Computed values

| Formula | Symmetry | System | Theory | Ionization potential [eV] |
|---|---|---|---|---|
| Hg4ZnSe5(11-20) surface | R3m, no. 160 | 6.4 Å slab | GGA-PBEsol | 5.35 |
| SnGeSeTe(110) surface | P4mm, no. 99 | 11.8 Å slab | TPSS | 4.30 |